First-principles data

Q: What does TASK give for zirconium ditelluride in P2₁/m, monoclinic?
A: The theoretical energy gap is 0.6 eV.

Q: What does HSE give for La₂P in Pnnm, orthorhombic?
A: The lowest Γ-point phonon frequency excluding acoustic modes (imaginary reported as negative) is 45.60 1/cm.